At the DFT (PBEsol) level, a neutral barium-on-calcium antisite (Ba_Ca) in BaCaSb (P4/nmm, no. 129) (24-atom cell) shows an electronic density of states near the Fermi level (within about 0.4 eV) of 1.158 states/eV per atom.
At the r²SCAN+rVV10 level, Hf2Mn3Ga (P63/mmc, no. 194) shows an electronic density of states near the Fermi level (within about 0.4 eV) of 0.824 states/eV per atom.